Computed values

amorphous HfO₂ with 6.7 OH/nm², reaction [C6H5N]H* + Hf(NMe2)4 → [C6H5N]Hf(NMe2)3* + HNMe2 (Hf(NMe2)4 = tetrakis(dimethylamido)hafnium) at a full inhibitor layer of aniline (bound by aniline + OH* → C6H6N* + H2O; 4.2 per nm²), less one molecule per cell,, 1.19 nm² periodic slab model
functional: ωB97M-V//r2SCAN+rVV10
remark: not checked against measurements; one patch of a glass that a learned potential made
ETS − E(separated reactants): 0.40 eV
Ea from the adsorbed state: 1.50 eV
reaction energy to the adsorbed products, relative to the separated reactants: -0.31 eV
overall reaction energy, separated reactants to separated products: -0.30 eV

amorphous Ta₂O₅ with 4.7 OH/nm², reaction O-H* + HfCl4 → O-HfCl3* + HCl at a full inhibitor layer of (dimethylamino)trimethylsilane (bound by SiMe3(NMe2) + H* → SiC3H9* + C2H7N; 3.9 per nm²), less one molecule per cell,, 1.27 nm² periodic slab model
functional: ωB97M-V//r2SCAN+rVV10
remark: not checked against measurements; one patch of a glass that a learned potential made; the slab has a lower form
ETS − E(separated reactants): 0.06 eV
Ea from the adsorbed state: 1.04 eV
shift of the transition-state energy by the inhibitor, inhibited less uninhibited surface, each at its best site: 1.44 eV
reaction energy to the adsorbed products, relative to the separated reactants: -0.05 eV
overall reaction energy, separated reactants to separated products: -0.36 eV

amorphous Si₃N₄ film surface with NH₂ and NH site densities of 4.3 and 4.3 nm⁻², respectively, reaction N-H* + Ru(tmm)(CO)3 → N-Ru(CO)3(tmm·H)* (Ru(tmm)(CO)3 = tricarbonyl(trimethylenemethane)ruthenium) at a full inhibitor layer of butyltrihydroxysilane (bound by Si(nBu)(OH)3 + NH2* → SiC4H11O3* + NH3; 3.4 per nm²), less one molecule per cell,, 1.16 nm² periodic slab model
functional: HSE06-D3(BJ)//r2SCAN+rVV10
remark: not checked against measurements; its edge-sharing tetrahedra may be unusually reactive; one patch of a glass that a learned potential made; the reference layer relaxed to a lower form; the slab has a lower form
ETS − E(separated reactants): 1.41 eV
Ea from the adsorbed state: 2.11 eV
shift of the transition-state energy by the inhibitor, inhibited less uninhibited surface, each at its best site: 1.06 eV
reaction energy to the adsorbed products, relative to the separated reactants: 0.72 eV

disordered RuO₂ layer on Ru(0001), with 3.8 OH per nm² (a model of ruthenium's native oxide), reaction O-H* + WF6 → O-WF5* + HF, 1.57 nm² periodic slab model
functional: rev-vdW-DF2//r2SCAN+rVV10
remark: r2SCAN+rVV10 missed its lab check on barriers; a lower path may exist; its electronic state is in doubt; one patch of a glass that a learned potential made
ETS − E(separated reactants): -0.03 eV

bare Ru(0001), reaction MoCl5 → MoCl4* + Cl* at a full inhibitor layer of butylphosphonic acid (bound by BuPO3H2 → PC4H10O3* + ½ H2; 5.7 per nm²), less one molecule per cell,, 1.57 nm² cell
functional: optB88-vdW//r2SCAN+rVV10
remark: not checked against measurements; from a constrained structure, not a true saddle; includes a rearrangement of the surface; other bonds change too; the inhibitors move aside, over an unknown barrier; the reference layer relaxed to a lower form; the top may be a constrained point on the way into the layer
ETS − E(separated reactants): 0.48 eV
shift of the transition-state energy by the inhibitor, inhibited less uninhibited surface, each at its best site: 5.44 eV

model SiOCH: methylated a-SiO₂, 2.8 Si-CH₃ nm⁻², 1.4 OH nm⁻², reaction O-H* + HfCl4 → O-HfCl3* + HCl at a full inhibitor layer of (dimethylamino)trimethylsilane (bound by SiMe3(NMe2) + H* → SiC3H9* + C2H7N; 0.7 per nm²), 1.45 nm² periodic slab model
functional: rev-vdW-DF2//r2SCAN+rVV10
remark: not checked against measurements; one patch of a glass that a learned potential made; the slab may have a lower form
ETS − E(separated reactants): 0.31 eV
Ea from the adsorbed state: 0.71 eV
shift of the transition-state energy by the inhibitor, inhibited less uninhibited surface, each at its best site: 0.52 eV
reaction energy to the adsorbed products, relative to the separated reactants: 0.04 eV
overall reaction energy, separated reactants to separated products: 0.36 eV

clean W(110), reaction Hf(MeCp)2Me(OMe) → Hf(MeCp)2(OMe)* + Me* (Hf(MeCp)2Me(OMe) = methoxo(methyl)bis(methylcyclopentadienyl)hafnium) at a full inhibitor layer of 3-hexyne (bound by hexyne → C6H9* + ½ H2; 3.4 per nm²), less one molecule per cell,, 1.48 nm² periodic slab model
functional: rev-vdW-DF2//r2SCAN+rVV10
remark: not checked against measurements; from a constrained structure, not a true saddle
ETS − E(separated reactants): 1.37 eV
Ea from the adsorbed state: 2.19 eV
shift of the transition-state energy by the inhibitor, inhibited less uninhibited surface, each at its best site: 3.91 eV

Si(110), with one H on each top Si atom, etch step I(g) → I (on its neighbour Si), with the surface's Si-Si parted (the first reaction of I• near the Si-Si chain bond of (*Si)(*SiH)2SiI), 1.25 nm² cell
functional: HSE06-D3(BJ)//r2SCAN+rVV10
remark: this method missed its lab check on barriers; a barrierless path may exist; another bond may react more easily; semilocal DFT tends to lower or remove radicals' barriers; without the halogen atom's spin-orbit coupling
transition-state energy vs. reactants at infinite separation: -0.30 eV

amorphous BN with sp² bonding, reaction B-N + NH3 → B-NH2 + H-N of one molecule with one B-N bond, for one representative 1.47 Å B–N bond, attacked B coordinated by 3 N, leaving N by 3 B, at 110° and 122° to the breaking bond
functional: r2SCAN on r2SCAN+rVV10 geometries
remark: barely checked against measurements; the glass is a bond-switching model; probably about 0.2 eV too low, to judge by coupled cluster on molecules; the attacked bond doesn't fully break
reaction barrier measured from the free molecule and the empty glass: 1.69 eV

hydroxylated monoclinic ZrO₂(1̄11) with 4.5 bridging OH nm⁻², reaction MoCl5 → MoCl4* + Cl* at a full inhibitor layer of trimethoxy(propyl)silane (bound by Si(nPr)(OMe)3 + H* → SiC5H13O2* + CH4O; 2.3 per nm²), 1.33 nm² periodic slab model
functional: HSE06-D3(BJ)//r2SCAN+rVV10
remark: not checked against measurements; a higher saddle may lie on the way; from a constrained structure, not a true saddle
ETS − E(separated reactants): 2.05 eV
Ea from the adsorbed state: 2.71 eV
shift of the transition-state energy by the inhibitor, inhibited less uninhibited surface, each at its best site: 5.47 eV

glassy GeS₂, reaction Ge-S + HF → Ge-F + H-S of one molecule with one Ge-S bond, one bond chosen as representative, 2.26 Å long, coordination 4 S at the attacked Ge and 2 Ge at the leaving S, angle at that S 82°
functional: rev-vdW-DF2 on r2SCAN+rVV10 geometries
remark: barely checked against measurements; a learned potential made the glass; probably about 0.2 eV too low, to judge by coupled cluster on molecules
reaction barrier measured from the free molecule and the empty glass: 0.95 eV
energy barrier relative to the most stable pre-reaction complex at the bond: 0.89 eV

Si₂₇C₁₈O₄₅H₅₄ supercell representing low-k OSG (SiCOH) with 2 terminal methyls per 3 Si, reaction Si-CH3 + HBr → Si-Br + CH4 of one molecule with one Si-CH3 bond, scission of a representative 1.83 Å bond, with 3 O and 1 C around the attacked silicon and 3 H and 1 Si around the leaving carbon, whose other bonds lie 109°, 110° and 113° from it
functional: r2SCAN+rVV10
remark: barely checked against measurements; the glass is a bond-switching model; other bonds change too; probably about 0.2 eV too low, to judge by coupled cluster on molecules
reaction barrier measured from the free molecule and the empty glass: 1.55 eV
energy barrier relative to the most stable pre-reaction complex at the bond: 1.99 eV

bare Cu(111), reaction Hf(NMe2)4 → C8H23HfN4* + H* (by C-H scission; Hf(NMe2)4 = tetrakis(dimethylamido)hafnium) at a full inhibitor layer of 2,2,6,6-tetramethyl-3,5-heptanedione (enol) (bound by Hthd → C11H19O2* + ½ H2; 1.3 per nm²), 1.48 nm² cell
functional: r2SCAN+rVV10
remark: not checked against measurements; the inhibitors move aside, over an unknown barrier
ETS − E(separated reactants): 0.05 eV
Ea from the adsorbed state: 1.07 eV
reaction energy to the adsorbed products, relative to the separated reactants: -0.36 eV

TiN (100), bare, reaction MoCl5 → MoCl5* (between the inhibitors) at a full inhibitor layer of methanethiol (bound by MeSH → CH3S* + ½ H2; 6.2 per nm²), 1.78 nm² periodic slab model
functional: rev-vdW-DF2//r2SCAN+rVV10
remark: not checked against measurements; the top may be a constrained point on the way into the layer
ETS − E(separated reactants): -0.79 eV

glassy Si₄O₅N₂, reaction Si-N + HF → Si-F + H-N of one molecule with one Si-N bond, one site chosen for a low-lying product: 1.84 Å bond, attacked Si with 3 O and 1 N neighbors, leaving N with 3 Si neighbors, angles to the bond 110° and 142°
functional: r2SCAN+rVV10
remark: barely checked against measurements; a learned potential made the glass; probably about 0.2 eV too low, to judge by coupled cluster on molecules
reaction barrier measured from the free molecule and the empty glass: 0.18 eV
energy barrier relative to the most stable pre-reaction complex at the bond: 0.33 eV

amorphous TiO₂ with 4.1 OH/nm², reaction [C2H3O2]* + MoO2Cl2 → Cl* + [C2H3O2]MoO2Cl* at a full inhibitor layer of acetic acid (bound by AcOH + OH* → C2H3O2* + H2O; 4.1 per nm²), less one molecule per cell,, 1.46 nm² periodic slab model
functional: HSE06-D3(BJ)//r2SCAN+rVV10
remark: not checked against measurements; from a constrained structure, not a true saddle; one patch of a glass that a learned potential made
ETS − E(separated reactants): -0.35 eV
Ea from the adsorbed state: 0.83 eV